Simulation summary

crystal  space group  method  magnetic moment per atom [μB per atom]
Cs2TlFeF6  #225  DFT (PBEsol)  0.50